Calculated properties

ferroelectric o-phase (Pca21) ZrO$_{2}$ (111) layer between two grounded Ru (0001) contacts, 6 cation planes thick, hcp Ru strained to fit the film, abrupt single-domain model, polarization counted from cubic fluorite, with 1/2 N added for each outermost cation at its top interface by TASK on r2SCAN+rVV10 geometries (remark: not checked against measurements) → change in mean electron barrier of both interfaces on polarization reversal (P$_{up}$ − P$_{down}$) -0.04 eV
ferroelectric Pca2_1 Hf$_{0.5}$Zr$_{0.5}$O$_{2}$(001) film sandwiched between Ti-terminated TiN(111) electrodes under short-circuit conditions, 8 cation planes thick, ordered alloy, rock-salt TiN strained to fit the film, abrupt single-domain model, polarization counted from cubic fluorite, with 1/2 H added for each outermost cation at its top interface by PBEsol on r2SCAN+rVV10 geometries (remark: not checked against measurements) → change in mean electron barrier of both interfaces on polarization reversal (P$_{up}$ − P$_{down}$) 0.46 eV, energy difference between polarization states (up minus down) 0.08 J m⁻²
a shorted capacitor of wurtzite Al0.67Sc0.33N (0001) between Mo(110) electrodes, 8 cation planes thick, ordered alloy with zigzag chains of the rarer cation, bcc Mo strained to fit the film, abrupt single-domain model, with 1/3 N removed and 1/3 O added for each outermost cation at its top interface by r2SCAN+rVV10 (remark: not checked against measurements) → change in mean electron barrier of both interfaces on polarization reversal (P$_{up}$ − P$_{down}$) -0.31 eV, energy difference between polarization states (up minus down) -0.23 J m⁻², top-electrode voltage at which both polarization states are equally stable (to first order) 0.11 V
ferroelectric Pca2_1 Hf$_{0.5}$Zr$_{0.5}$O$_{2}$(001) film sandwiched between O-terminated RuO$_{2}$(100) electrodes under short-circuit conditions, 8 cation planes thick, ordered alloy, rutile RuO2 strained to fit the film, abrupt single-domain model, polarization counted from cubic fluorite, with 1/2 H added for each outermost cation at its top interface by RPBE on r2SCAN+rVV10 geometries (remark: not checked against measurements; an electrode reconstructed; sensitive to spin) → change in mean electron barrier of both interfaces on polarization reversal (P$_{up}$ − P$_{down}$) 0.35 eV
ferroelectric o-phase (Pca21) Hf$_{0.5}$Zr$_{0.5}$O$_{2}$ (001) layer between two grounded W (110) contacts, 8 cation planes thick, ordered alloy, bcc W strained to fit the film, abrupt single-domain model, polarization counted from cubic fluorite, with Sr in place of all the outermost cations and 1 O removed for each outermost cation at its top interface by RPBE on r2SCAN+rVV10 geometries (remark: not checked against measurements) → change in mean electron barrier of both interfaces on polarization reversal (P$_{up}$ − P$_{down}$) 0.65 eV
ferroelectric Pca2_1 ZrO$_{2}$(001) film sandwiched between Ti-terminated TiN(111) electrodes under short-circuit conditions, 8 cation planes thick, rock-salt TiN strained to fit the film, abrupt single-domain model, polarization counted from cubic fluorite, with 1/2 N added for each outermost cation at its top interface by PBEsol on r2SCAN+rVV10 geometries (remark: not checked against measurements; a band edge is near the Fermi level in r2SCAN+rVV10, so carriers may spill into the film; electrons in the film probably pin an interface's barrier) → change in mean electron barrier of both interfaces on polarization reversal (P$_{up}$ − P$_{down}$) 0.08 eV
a shorted capacitor of wurtzite Al0.67Sc0.33N (0001) between Ti-ended TiN(111) electrodes, 8 cation planes thick, ordered alloy with zigzag chains of the rarer cation, rock-salt TiN strained to fit the film, abrupt single-domain model, with 1/3 N removed and 1/3 O added for each outermost cation at its top interface by r2SCAN+rVV10 (remark: not checked against measurements; the electrode is strained by up to 5.6%) → change in mean electron barrier of both interfaces on polarization reversal (P$_{up}$ − P$_{down}$) -0.40 eV, energy difference between polarization states (up minus down) -0.62 J m⁻², top-electrode voltage at which both polarization states are equally stable (to first order) 0.28 V